Formula; Space group; Theory; Atomic volume [Å³/atom]
MgBeZn2O4; No. 156; MS1; 10.8